| Formula | Case | Theory | Remark | Shortest H_ads–Ir_surf bond distance [Å] | Largest change in C–H bond distance upon adsorption [Å] | Largest change in C–O bond distance upon adsorption [Å] |
|---|---|---|---|---|---|---|
| Si(OEt)4 adsorbed on Ir(111), with a quarter layer of O in fcc hollows (2×2) | associative (non-dissociative) adsorption at 0.98 nm⁻² | r²SCAN+rVV10 | at best metastable, as a reacted form is lower in r2SCAN+rVV10 | 2.06 | 0.048 | -0.024 |